Formula, Symmetry, System, Functional, Remark, Result, measured
α-lanthanum dicarbide, -, -, RPBE, -, average DOS within approximately ±0.2 eV of the Fermi level 0.344 states/eV per atom; mean Fermi velocity ⟨vF⟩ 7.029 10⁵ m/s, -
B2 RuZr, -, P = 4 GPa, PBEsol, -, average DOS within approximately ±0.2 eV of the Fermi level 0.304 states/eV per atom; mean Fermi velocity ⟨vF⟩ 7.159 10⁵ m/s; direction-averaged Drude plasma frequency 5.123 eV; direction-averaged ρλ 14.97 10⁻¹⁶ Ω m², -
Ni3S2Y2, R-3m, -, PBEsol, doubtful, average DOS within approximately ±0.2 eV of the Fermi level 0.346 states/eV per atom, -
B2 cobalt aluminide, Pm-3m, -, PBEsol, -, average DOS within approximately ±0.2 eV of the Fermi level 0.409 states/eV per atom; mean Fermi velocity ⟨vF⟩ 3.253 10⁵ m/s; Voigt–Reuss–Hill shear modulus 119.9 GPa; Hill-averaged Young's modulus 298.8 GPa; elastic tensor component C11 304.9 GPa; elastic tensor component C12 141.4 GPa, "Young's modulus = 300 GPa (B2, 250 K)"
AlCu, P63/mmc, -, PBEsol, -, average DOS within approximately ±0.2 eV of the Fermi level 0.260 states/eV per atom; mean Fermi velocity ⟨vF⟩ 7.648 10⁵ m/s; Voigt–Reuss–Hill shear modulus 54.16 GPa; Hill-averaged Young's modulus 141.7 GPa; elastic tensor component C11 183.3 GPa; elastic tensor component C12 88.08 GPa, AlCu (body-centred orthorhombic): Young's modulus = 138 GPa
CSiW2, Pmm2, -, PBE, -, average DOS within approximately ±0.2 eV of the Fermi level 0.500 states/eV per atom; mean Fermi velocity ⟨vF⟩ 3.327 10⁵ m/s, -
4H hexagonal silver, -, under biaxial strain of -3% in the (0001) plane, LDA, -, average DOS within approximately ±0.2 eV of the Fermi level 0.262 states/eV per atom; mean Fermi velocity ⟨vF⟩ 14.15 10⁵ m/s; direction-averaged in-plane stress σip (positive for tension) -9.870 GPa, -
C15 TaV2, Fd-3m, P = 4 GPa, r2SCAN, -, average DOS within approximately ±0.2 eV of the Fermi level 1.273 states/eV per atom, -
ordered MoAs0.5P0.5, P-6m2, -, PBE, -, average DOS within approximately ±0.2 eV of the Fermi level 0.457 states/eV per atom; mean Fermi velocity ⟨vF⟩ 5.428 10⁵ m/s, -
CsCl-type RhIn, Pm-3m, -, r2SCAN, -, average DOS within approximately ±0.2 eV of the Fermi level 0.541 states/eV per atom; mean Fermi velocity ⟨vF⟩ 4.199 10⁵ m/s, -
alpha-Sn, Fd-3m, -, LDA+SOC, -, average DOS within approximately ±0.2 eV of the Fermi level 0.084 states/eV per atom, -
TaNb, P4/nmm, -, PBEsol, -, average DOS within approximately ±0.2 eV of the Fermi level 1.333 states/eV per atom; mean Fermi velocity ⟨vF⟩ 5.229 10⁵ m/s; Voigt–Reuss–Hill shear modulus 51.94 GPa; Hill-averaged Young's modulus 143.2 GPa; elastic tensor component C11 279.1 GPa; elastic tensor component C12 157.3 GPa, -